DFT results

Task: estimate the HISS result for a pair made of Mg incorporated on the Ga sublattice and a Ga vacancy in β-gallium oxide (C2/m) (4-fold O-coordinated Ga site (mean distance 1.84 Å) and 6-fold O-coordinated Ga site (mean distance 2.00 Å), total magnetic moment 2 μB for q = -2 and 1 μB for q = -3, metastable configuration for q = -3) (remark: the pair isn't bound at some charges; the host also self-traps holes; its two charges lie on unlike sites; such barriers missed their lab check, and real ones can be far lower).
Answer: Marcus activation energy for hole capture by the defect in charge state -3 0.63 eV

Q: What does hybrid DFT (HSE06) give for a pair made of S incorporated on the O sublattice and a H interstitial in monoclinic hafnium oxide (O site with 3 Hf ligands, mean bond length 2.08 Å, net spin moment 1 μB when the charge is +2 and 0 μB when it is +1) (remark: it has rearranged away from the named sites; one charge is never the lowest (negative U); such barriers missed their lab check, and real ones can be far lower)?
A: The ΔEb for e⁻ capture (Marcus), initial charge state +2 is 1.87 eV.

Task: estimate the HISS result for a Sb vacancy in gallium antimonide (net magnetization 0 μB (q = +1), 1 μB (q = 0)) (remark: one charge is never the lowest (negative U); the carrier changes its orbital on the way; one vibration describes it poorly; such barriers missed their lab check, and real ones can be far lower).
Answer: ΔEb for e⁻ capture (Marcus), initial charge state +1 0.01 eV, classical hole capture barrier at charge 0 from the configuration coordinate diagram 0.08 eV and Marcus activation energy for hole capture by the defect in charge state 0 0.06 eV

Task: estimate the DD-r2SCAN result for a vacancy of Zr in ZrSiO4 (I41/amd) (net spin 0 μB at charge 0 and 1 μB at charge -1, in a metastable form at charge -1) (remark: a lower electronic state was found; one charge is never the lowest (negative U); the carrier changes its orbital on the way; such barriers missed their lab check, and real ones can be far lower).
Answer: ΔEb for e⁻ capture (Marcus), initial charge state 0 0.24 eV, classical hole capture barrier at charge -1 from the configuration coordinate diagram 0.01 eV and Marcus activation energy for hole capture by the defect in charge state -1 0.04 eV

Task: estimate the DFT (r2SCAN) result for Sb incorporated on the N sublattice in aluminum nitride (net magnetization 0 μB (q = 0), 1 μB (q = -1)) (remark: one charge would lose its carrier to a band; from an extrapolated curve; such barriers missed their lab check, and real ones can be far lower).
Answer: ΔEb for e⁻ capture (Marcus), initial charge state 0 0.31 eV

Q: What does hybrid DFT (HSE06) give for a vacancy of Ti in anatase TiO2 (I41/amd) (net spin 0 μB at charge -2 and 1 μB at charge -3, in a metastable form at charge -2) (remark: one charge is never the lowest (negative U); a lower electronic state was found; one vibration describes it poorly; the host also self-traps holes; from an extrapolated curve; such barriers missed their lab check, and real ones can be far lower)?
A: The Marcus activation energy for hole capture by the defect in charge state -3 is 0.22 eV.

Q: What does DD-r2SCAN give for Pt incorporated on the Ga sublattice in gallium phosphide (net magnetization 2 μB (q = +1), 3 μB (q = 0)) (remark: the spin is unsure; such barriers missed their lab check, and real ones can be far lower)?
A: The Marcus activation energy for hole capture by the defect in charge state 0 is 0.10 eV.

Task: estimate the DFT (r2SCAN) result for Rh incorporated on the Hf sublattice in ordered Hf0.5Zr0.5O2 (Pc) (overall spin moment 1 μB when the defect charge is -2, 0 μB when it is -3, metastable arrangement when it is -2) (remark: the host also self-traps holes; such barriers missed their lab check, and real ones can be far lower).
Answer: Marcus activation energy for hole capture by the defect in charge state -3 0.65 eV

Task: estimate the DFT (r2SCAN) result for a N interstitial in monoclinic zirconia (P2_1/c) (overall spin moment 1 μB when the defect charge is 0, 0 μB when it is -1, metastable arrangement when it is 0) (remark: one charge is never the lowest (negative U); the host also self-traps holes; such barriers missed their lab check, and real ones can be far lower).
Answer: Marcus activation energy for hole capture by the defect in charge state -1 0.03 eV

Q: What does hybrid DFT (HSE06) give for a pair made of Mg incorporated on the Al sublattice and a H interstitial in corundum (alumina) (overall spin moment 0 μB when the defect charge is 0, 1 μB when it is -1, metastable arrangement when it is 0) (remark: one charge is never the lowest (negative U); other motions may carry the capture; one vibration describes it poorly; from an extrapolated curve; such barriers missed their lab check, and real ones can be far lower)?
A: The Marcus activation energy for hole capture by the defect in charge state -1 is 0.25 eV.

Task: estimate the HISS result for Tc incorporated on the Zn sublattice in zinc oxide (net magnetization 2 μB (q = +3), 1 μB (q = +2)) (remark: the spin is unsure; such barriers missed their lab check, and real ones can be far lower).
Answer: ΔEb for e⁻ capture (Marcus), initial charge state +3 0.24 eV, classical hole capture barrier at charge +2 from the configuration coordinate diagram 0.11 eV and Marcus activation energy for hole capture by the defect in charge state +2 0.09 eV

Task: estimate the HISS result for Cd incorporated on the Ti sublattice in tetragonal strontium titanate (net magnetization 1 μB (q = -1), 0 μB (q = -2)) (remark: one charge is never the lowest (negative U); depends on the cell's size; may include a distortion of the host itself; from an extrapolated curve; such barriers missed their lab check, and real ones can be far lower).
Answer: ΔEb for e⁻ capture (Marcus), initial charge state -1 0.46 eV, classical hole capture barrier at charge -2 from the configuration coordinate diagram 0.08 eV and Marcus activation energy for hole capture by the defect in charge state -2 0.09 eV

Task: estimate the hybrid DFT (HSE06) result for a substitutional Cd impurity in silicon (net magnetization 3 μB (q = +1), 2 μB (q = 0)) (remark: the spin is unsure; such barriers missed their lab check, and real ones can be far lower).
Answer: ΔEb for e⁻ capture (Marcus), initial charge state +1 1.38 eV and Marcus activation energy for hole capture by the defect in charge state 0 0.01 eV

Task: estimate the HISS result for Cr incorporated on the B sublattice in zinc-blende boron arsenide (net magnetization 2 μB (q = +1), 3 μB (q = 0)) (remark: may be a broken-symmetry spin state; such barriers missed their lab check, and real ones can be far lower).
Answer: Marcus activation energy for hole capture by the defect in charge state 0 0.02 eV

Q: What does hybrid DFT (HSE06) give for C incorporated on the S sublattice in tungstenite (tungsten disulfide) (P6_3/mmc) (net magnetization 0 μB (q = 0), 1 μB (q = -1)) (remark: such barriers missed their lab check, and real ones can be far lower)?
A: The ΔEb for e⁻ capture (Marcus), initial charge state 0 is 2.14 eV and the Marcus activation energy for hole capture by the defect in charge state -1 is 0.43 eV.

Q: What does hybrid DFT (HSE06) give for Co on Zn's site in ZnTe (F-43m) (net spin 3 μB at charge 0 and 2 μB at charge -1) (remark: such barriers missed their lab check, and real ones can be far lower)?
A: The ΔEb for e⁻ capture (Marcus), initial charge state 0 is 0.36 eV.

Task: estimate the DFT (r2SCAN) result for N incorporated on the O sublattice in magnesium oxide (net magnetization 1 μB (q = +4), 0 μB (q = +3)) (remark: it has rearranged away from the named sites; the spin is unsure; an unsure charge correction; one charge would lose its carrier to a band; from an extrapolated curve; such barriers missed their lab check, and real ones can be far lower).
Answer: Marcus activation energy for hole capture by the defect in charge state +3 0.73 eV

Q: What does hybrid DFT (HSE06) give for a substitutional Pt impurity in carbon (Fd-3m) (overall spin moment 2 μB when the defect charge is 0, 3 μB when it is -1, metastable arrangement when it is 0) (remark: such barriers missed their lab check, and real ones can be far lower)?
A: The ΔEb for e⁻ capture (Marcus), initial charge state 0 is 2.45 eV.